DFT results

harmonic transition-state theory on optB88-vdW//rev-vdW-DF2 predicts that the reaction Ir(EtCp)(cod)* → Ir(cod)* + (EtCp)* on Ir(111) precovered with 3.7 NH per nm² (1.61 nm² cell, cod: 1,5-cyclooctadiene) (remark: the same calculation in rev-vdW-DF2 missed its lab check on clean surfaces' barriers; the search may have missed a lower arrangement of the layer; the saddle is mainly another motion than the bond's breaking; may be too fast, as any rise to the separated fragments isn't counted) has a log10 of the forward rate constant in s⁻¹ at 200 °C of -0.6, a log10 of the forward rate constant in s⁻¹ at 300 °C of 1.9 and a log10 of the forward rate constant in s⁻¹ at 400 °C of 3.6.
harmonic transition-state theory on optB88-vdW//rev-vdW-DF2 gives HI* dissociation to H* and I* on the Ru(0001) surface (remark: the same calculation in rev-vdW-DF2 missed its lab check on barriers; the path may rise further; only an estimate, as no saddle converged) a log10 of the forward rate constant in s⁻¹ at 200 °C of 12.4, a log10 of the forward rate constant in s⁻¹ at 300 °C of 12.4, a log10 of the forward rate constant in s⁻¹ at 400 °C of 12.4, a log10 of the reverse rate constant in s⁻¹ at 300 °C, per site at unit coverages of -6.7 and a log10 γ at 300 °C, γ = reaction probability per gas-surface collision of 0.0.
harmonic transition-state theory on r²SCAN+rVV10//rev-vdW-DF2 gives the surface reaction SiH3SiH2SiH2_ads → SiH3SiH2_ads + SiH2_ads on tetragonal MoSi2(112), Si termination (remark: the same calculation in rev-vdW-DF2 missed its lab check on barriers) a log10 of the forward rate constant in s⁻¹ at 200 °C of 6.1, a log10 of the forward rate constant in s⁻¹ at 300 °C of 7.2, a log10 of the forward rate constant in s⁻¹ at 400 °C of 8.0 and a log10 of the reverse rate constant in s⁻¹ at 300 °C, per site at unit coverages of 1.9.
harmonic transition-state theory on RPBE//rev-vdW-DF2 gives the reaction RhCp(CO)2* → Rh(cyclo[CCHCHCHCH])(CO)2* + H* on Rh(111) precovered with 3.8 NH per nm² (slab area 1.57 × 10⁻¹⁴ cm² per cell) (remark: may be too fast, as any rise to the separated fragments isn't counted) a log10 of the forward rate constant in s⁻¹ at 200 °C of 3.9, a log10 of the forward rate constant in s⁻¹ at 300 °C of 5.4, a log10 of the forward rate constant in s⁻¹ at 400 °C of 6.6 and a log10 of the unblocked reaction probability per gas-surface encounter at 300 °C (no blocking by the layer) of -5.0.
harmonic transition-state theory on rev-vdW-DF2 gives MoHOF3* → MoOF3* + H* on Mo(110) (remark: this method missed its lab check on barriers) a log10 of the forward rate constant in s⁻¹ at 200 °C of 11.1, a log10 of the forward rate constant in s⁻¹ at 300 °C of 11.5, a log10 of the forward rate constant in s⁻¹ at 400 °C of 11.9 and a log10 of the reverse rate constant in s⁻¹ at 300 °C, per site at unit coverages of 5.2.
harmonic transition-state theory on RPBE//rev-vdW-DF2 gives the reaction COH* → OH* + C* on Ni/Si-terminated NiSi(010) (axes b < a < c) a log10 of the forward rate constant in s⁻¹ at 200 °C of 6.4, a log10 of the forward rate constant in s⁻¹ at 300 °C of 7.5, a log10 of the forward rate constant in s⁻¹ at 400 °C of 8.2 and a log10 of the reverse rate constant in s⁻¹ at 300 °C, per site at unit coverages of -2.3.
harmonic transition-state theory on rev-vdW-DF2 predicts that *CH3CCH3 → *CH3CCH2 + *H on NiSi2(111) (Si-terminated) (remark: this method missed its lab check on barriers) has a log10 of the forward rate constant in s⁻¹ at 200 °C of 10.3, a log10 of the forward rate constant in s⁻¹ at 300 °C of 10.9, a log10 of the forward rate constant in s⁻¹ at 400 °C of 11.3 and a log10 of the reverse rate constant in s⁻¹ at 300 °C, per site at unit coverages of 7.1.
harmonic transition-state theory on rev-vdW-DF2 predicts that the reaction CpH* → (Cp)* + H* on N-terminated ε-TaN(10-11) (remark: this method missed its lab check on barriers) has a log10 of the forward rate constant in s⁻¹ at 200 °C of 0.7, a log10 of the forward rate constant in s⁻¹ at 300 °C of 3.1, a log10 of the forward rate constant in s⁻¹ at 400 °C of 4.7, a log10 of the reverse rate constant in s⁻¹ at 300 °C, per site at unit coverages of -3.6 and a log10 γ at 300 °C, γ = reaction probability per gas-surface collision of 0.0.
harmonic transition-state theory on r²SCAN+rVV10//rev-vdW-DF2 gives *COH → *CO + *H on CoSi2(111) (Si-terminated) (remark: the same calculation in rev-vdW-DF2 missed its lab check on barriers) a log10 of the forward rate constant in s⁻¹ at 200 °C of 8.1, a log10 of the forward rate constant in s⁻¹ at 300 °C of 8.9, a log10 of the forward rate constant in s⁻¹ at 400 °C of 9.5 and a log10 of the reverse rate constant in s⁻¹ at 300 °C, per site at unit coverages of -5.8.